compound  symmetry  theory  remark  result  lab value
CuAu(101) on YVO4(110) (zircon structure)  -  r2SCAN+rVV10  -  interfacial spacing d 2.05 Å  -
Pt2Si (100) deposited on hexagonal ZnS (10-10)  -  r2SCAN+rVV10  this method failed a lab check: work of separation  work of separation per unit area 1.24 J m⁻²  -
HoHg (110) deposited on MnPt (110)  -  r2SCAN+rVV10  -  work of separation per unit area 3.02 J m⁻²; shortest interatomic distance across the interface 2.62 Å; Φ(HoHg) − Φ(MnPt) -0.755 eV  -
YMg (110) deposited on cubic BN (110)  -  r2SCAN+rVV10  this method failed a lab check: work of separation  work of separation per unit area 1.63 J m⁻²  -
Ga2AsP (112) [zincblende (110)] deposited on CuInS2 (110), coincidence cell 2  -  r2SCAN+rVV10  -  work of separation per unit area 1.55 J m⁻²; shortest interatomic distance across the interface 2.24 Å; interface dipole Δ -0.0690 eV  -
Ti5Si4 (100) deposited on NaHoS2 (0001)  -  r2SCAN+rVV10  -  shortest interatomic distance across the interface 2.60 Å; interface dipole Δ 2.67 eV  -
TiPtGe (110) deposited on IrP3 (110)  -  r2SCAN+rVV10  -  work of separation per unit area 3.05 J m⁻²; shortest interatomic distance across the interface 2.35 Å; interface dipole Δ 0.113 eV  -
Ge8Te7Se  #160  r2SCAN+rVV10  -  rigidity modulus 28 GPa; modulus of elasticity in tension 66 GPa  -
CuPN2 (110) deposited on Cu2CdSiS4 (010)  -  r2SCAN+rVV10  -  work of separation per unit area 0.695 J m⁻²; shortest interatomic distance across the interface 1.96 Å; interface dipole Δ 0.444 eV  -
Pd (111) deposited on Sr3V2O8 (0001)  -  r2SCAN+rVV10  -  shortest interatomic distance across the interface 2.35 Å; interface dipole Δ 2.97 eV  -
BaMoO3 (100) deposited on Ti5Te4 (110)  -  r2SCAN+rVV10  -  work of separation per unit area 1.37 J m⁻²; shortest interatomic distance across the interface 1.90 Å; Φ(BaMoO3) − Φ(Ti5Te4) -0.421 eV  -
GaSb/In0.5Ga0.5As0.4375Sb0.5625 heterojunction on GaSb(001)  -  HSE06 + SOC  -  electron barrier from GaSb into In0.5Ga0.5As0.4375Sb0.5625 -0.470 eV; hole barrier from GaSb into In0.5Ga0.5As0.4375Sb0.5625 0.186 eV; calculated energy gap of GaSb 0.589 eV; calculated energy gap of In0.5Ga0.5As0.4375Sb0.5625 0.305 eV  -
Os on InGaP2(001)  -  r2SCAN with HSE06 band edges  this method failed a lab check: a barrier's change between two contacts on one III–V crystal; this method failed a lab check: a barrier's change between two nitrides or other such compounds on Si or Ge  n-type Schottky barrier height 0.786 eV; p-type Schottky barrier height 0.948 eV  -
CdS (0001)–Cd interface  -  r2SCAN with HSE06 band edges  this method failed a lab check: a barrier's change between two contacts on one III–V crystal; this method failed a lab check: a barrier's change between two nitrides or other such compounds on Si or Ge  n-type Schottky barrier height 0.341 eV; p-type Schottky barrier height 1.82 eV  -
AlP (001)–Be interface  -  DFT (r2SCAN)  -  interfacial energy 1.77 J m⁻²  -
In0.5Ga0.5Sb/In0.375Al0.625Sb on GaSb(001)  -  HSE06 + SOC  -  electron barrier from In0.5Ga0.5Sb into In0.375Al0.625Sb 0.550 eV; hole barrier from In0.5Ga0.5Sb into In0.375Al0.625Sb 0.302 eV; calculated energy gap of In0.5Ga0.5Sb 0.328 eV; calculated energy gap of In0.375Al0.625Sb 1.18 eV  -
Au2O3 (010) deposited on GaP (110)  -  r2SCAN+rVV10  -  work of separation per unit area 3.02 J m⁻²; shortest interatomic distance across the interface 1.92 Å; interface dipole Δ 0.602 eV  -
Cu (111)/ML α-In2Se3 (tetrahedral In down) junction  -  r2SCAN+rVV10 with HSE06 band edges  this method failed a lab check: a barrier's change between two contacts, against spectra  n-type Schottky barrier height 0.289 eV; p-type Schottky barrier height 1.25 eV  -
Si (110)–HfSi interface  -  r2SCAN with HSE06 band edges  -  n-type Schottky barrier height 0.339 eV; p-type Schottky barrier height 0.780 eV  HfSi on Si: Schottky barrier for electrons = 0.53 eV ((100) face, n-type Si, polycrystalline silicide)
PtGe2 (110) deposited on Sr3SiO5 (100)  -  r2SCAN+rVV10  this method failed a lab check: work of separation  work of separation per unit area 0.824 J m⁻²  -
GaP/GaAs heterojunction on GaAs0.75P0.25(001)  -  HSE06 + SOC  -  electron barrier from GaP into GaAs -0.00182 eV; hole barrier from GaP into GaAs -0.392 eV; calculated energy gap of GaP 1.76 eV; calculated energy gap of GaAs 1.36 eV  -
Mo2GaC (0001)/Ge (111)  -  r2SCAN+rVV10 with HSE06 band edges  this method failed a lab check: a barrier's change between two metals on one substrate  n-type Schottky barrier height 0.655 eV; p-type Schottky barrier height 0.0156 eV  -
Fm-3m Cu(100) on F-43m AlAs(100)  -  r2SCAN+rVV10 with HSE06 band edges  this method failed a lab check: a barrier's change between two metals on one substrate  n-type Schottky barrier height 1.28 eV; p-type Schottky barrier height 0.698 eV  -
GaAs/In0.25Al0.125Ga0.625As0.375P0.625 heterojunction on GaAs(001)  -  HSE06 + SOC  -  electron barrier from GaAs into In0.25Al0.125Ga0.625As0.375P0.625 0.239 eV; hole barrier from GaAs into In0.25Al0.125Ga0.625As0.375P0.625 0.287 eV; calculated energy gap of GaAs 1.30 eV; calculated energy gap of In0.25Al0.125Ga0.625As0.375P0.625 1.83 eV  -